DFT results

formula; system; functional; remark; result
H/Si(100)-(2×1) with H-Si-Si-H dimers; etch step (*Si)2(*SiH)SiI + HI(g) → (*Si)2SiI2 + *SiH2 (HI breaking the Si-Si dimer bond), cell area 1.18 nm²; r2SCAN+rVV10; its k-points omit Γ, so the gap may be too wide; "highest occupied level of the slab (before the step, relative to vacuum) -5.44 eV; lowest unoccupied level of the slab (before the step, relative to vacuum) -3.76 eV; highest occupied level of the slab (after the step, with any gaseous product gone, relative to vacuum) -5.34 eV; lowest unoccupied level of the slab (after the step, with any gaseous product gone, relative to vacuum) -3.60 eV"
β-Si3N4(10-10) with 4.5 NH2 and 4.5 NH per nm²; etch step (*N)3Si(NH2) + HF(g) + HF(g) → (*N)2SiF(NH2) + *NH + HF(g) (HF breaking the Si-N back bond, with a second HF as the proton's relay), 1.32 nm² cell; r2SCAN+rVV10; -; "highest occupied level of the slab (before the step, relative to vacuum) -4.84 eV; lowest unoccupied level of the slab (before the step, relative to vacuum) -0.72 eV; highest occupied level of the slab (after the step, with any gaseous product gone, relative to vacuum) -4.85 eV; lowest unoccupied level of the slab (after the step, with any gaseous product gone, relative to vacuum) -0.70 eV"
hydroxylated (101) surface of α-cristobalite SiO2, initially with 4.9 single silanol groups nm⁻², after adsorbing 2.5 HCl nm⁻²; 1.63 nm² supercell; r2SCAN+rVV10; -; "highest occupied level of the slab (relative to vacuum) -7.65 eV; lowest unoccupied level of the slab (relative to vacuum) -2.17 eV"